First-principles data

## PtAgCu2 (Pmm2), (110) surface, 8.8 Å film
DFT (LDA) results
remark: doubtful: it includes the strain energy of another functional's geometry
surface energy: 1.8 J/m2